Calculated properties

crystal, system, method, remark, relative energy (polar Pca2_1 film = 0) [meV per formula unit]
antipolar Pbca phase of HfO2, "lattice-matched to the polar phase's (111) plane under +3% biaxial strain, in its own preferred orientation by energy", HSE06 on r2SCAN+rVV10 geometries, not checked against measurements, 5.8